Task: estimate the LAK result for Co3Fe2Ni3 (P4mm).
Answer: N(E) within ~0.2 eV of E_F 0.531 states/eV per atom, spin polarization near the Fermi level -56.10 % and highest spin moment of any atom 3.057 Bohr magnetons